DFT results

rhombohedral C6H18Cr2N12 (#148) (+1.6% uniaxial strain along [1-100]) was studied in vdW-DF-C09, where its net moment equals 0.16 μB/atom.